* Co4PtAl5 (No. 123), biaxially strained by +1.6% in the (001) plane, cell otherwise fixed: SevenNet-l3i5 (machine-learned potential) strain energy Es 7.336 meV per atom, average in-plane normal stress (+ tensile, − compressive) 5.824 GPa
* platinum(IV) sulfide (No. 166), 2 GPa: HSE06+D3 relative volume change -5.482 %
* CrCo2PdN (No. 123): MGGAC net spin moment 1.33 μ_B/atom
* NaNbO2 (P-6m2): PBEsol hole effective mass (harmonic mean over directions) 0.683 m₀
* LaAu2BiS4 (No. 10): PBEsol cell volume per atom 21.8 Å³ per atom
* BaBi2PdO5 (No. 127): r2SCAN heat of formation -1.53 eV atom⁻¹
* cubic perovskite AgNiF3: HSE06 heat of formation -1.91 eV atom⁻¹
* Sr2RhZn (No. 11): TM (remark: doubtful: it includes the strain energy of another functional's geometry) total-energy difference E − E_R3m 40.76 meV per atom
* Ti2CrRu (No. 225): r2SCAN+SOC net spin moment 0.44 μ_B/atom
* Mn3Fe2Co2 (No. 69), 3 GPa: PBEsol net spin moment 1.46 μ_B/atom
* C8H7PO2 (No. 4): HSE06+D3(BJ) (remark: doubtful: it includes the strain energy of another functional's geometry) heat of formation -0.12 eV atom⁻¹
* HfMn3Ga8 (No. 156): rSCAN DOS within ~0.4 eV of EF 0.395 states/eV per atom, spin polarization near the Fermi level -10.48 %, largest local spin magnetic moment μ_spin 3.958 μ_B
* In4NP2Sb (No. 156), P3m1 ordered phase, 10% dissimilar pairs: PBEsol heat of formation 0.05 eV atom⁻¹
* CaAgPb2 (No. 129): r2SCAN (remark: without LO-TO splitting) top zone-centre optical mode 167 cm⁻¹
* In4NPSb2 (No. 160), biaxially strained by -3% in the (0001) plane: r2SCAN cell volume per atom 26.4 Å³ per atom
* Ca4RhSn3 (Pmm2): LAK (remark: doubtful: it includes the strain energy of another functional's geometry) heat of formation -0.51 eV atom⁻¹
* MgCdGe2As4 (No. 1): HSE06 mass per unit volume 4.830 g/cm³, mean nearest-neighbor separation 2.488 Å, cell parameter a 7.013 Å, lattice constant b 7.020 Å, c-axis lattice parameter 13.36 Å
* SrCoZnGa2 (P4/mmm): MACE-MPA-0 (machine-learned potential) G_Hill 38.72 GPa, Hill Young's modulus EH 97.62 GPa, elastic stiffness coefficient c11 183.2 GPa, elastic stiffness coefficient c12 11.72 GPa, elastic stiffness coefficient c13 13.57 GPa, elastic stiffness coefficient c33 168.0 GPa
* ordered CdSe0.5Te0.5 (No. 160): HSE06 calculated VBM–CBM gap 1.08 eV
* Ni3Fe (Pmmm): EAM (force field) G_Hill 121.2 GPa, Hill Young's modulus EH 312.9 GPa, total-energy difference E − E_Pm-3m 66.59 meV per atom, Poisson's ratio νH in the Hill approximation 0.290, polycrystalline longitudinal sound velocity 6.696 km s⁻¹, transverse wave speed cT in a polycrystalline solid 3.640 km s⁻¹
* IrCo2NiAl4 (No. 166): PBEsol+SOC DOS within ~0.2 eV of EF 0.412 states/eV per atom, largest local spin magnetic moment μ_spin 0.527 μ_B, largest magnitude of the atomic orbital moment μL 0.017 μ_B
* MnCrP2 (P63/mmc), on the lattice of MnWP2: r2SCAN-L net spin moment 0.56 μ_B/atom
* ZrSnPt2Se8 (No. 1), biaxially strained by +2% in the (001) plane, cell otherwise fixed: r2SCAN+rVV10 strain energy Es 5.429 meV per atom, average in-plane normal stress (+ tensile, − compressive) 1.804 GPa
* Au2CdGeS3Se (No. 8): PBEsol calculated VBM–CBM gap 0.25 eV